Compound & Symmetry & Case & Method & Remark & Result \\
\hline
RuAl (ruthenium aluminide) & P2$_1$3, no. 198 & (001) surface plane, film thickness 4.8 Å & GGA-PBEsol & - & average DOS within approximately ±0.2 eV of the Fermi level 1.258 states/eV per atom \\
MnB2 & P6/mmm & neutral Mn vacancy, 24-atom cell & GGA-PBEsol & - & average DOS within approximately ±0.4 eV of the Fermi level 0.322 states/eV per atom; electron spin polarization in an energy window around E$_F$ 19.09 %; total magnetization of the cell 3.643 μ_B; maximum atom-resolved spin moment 2.247 μ_B \\
Mn3 Sn2 Ta2 V1 & Amm2, no. 38 & - & PET-OMat-S (machine-learned potential) & - & shear sound speed (polycrystalline) 1.934 km/s; θ$_D$ from elastic constants 253.8 K \\
(100)-oriented Cs2 Se3 surface & Cmc2$_1$, no. 36 & film thickness 16.2 Å & PW91 & doubtful: it includes the strain energy of another functional's geometry & surface energy σ 0.1 J m⁻² \\
InAs (indium arsenide) & - & (110) thin film, ~9 Å thick, outermost As replaced by P & HSE06@PBE & - & electron affinity χ 4.0 eV \\
Al1 Co1 Cu1 Mn1 & P4mm, no. 99 & - & GGA-PBE & not the ground state & theoretical electronic band gap 0.0 eV \\
N5 Nb3 Ti2 & P$\bar{6}$m2, no. 187 & Hf$_\text{Ti}$, 16.7% Hf doping & GGA-PBE & - & average DOS within approximately ±0.4 eV of the Fermi level 0.424 states/eV per atom \\
Cd3ZnSe4 & P3m1 & Ga substituting for Cd (site 1 of 3), 1 in 12 & GGA-PBEsol & - & unit cell dimension a 4.205 angstrom; c-axis lattice parameter 13.86 angstrom; average bond length at the dopant site (4 nearest neighbors) 2.507 angstrom; relative change in mean atomic volume -0.139 % \\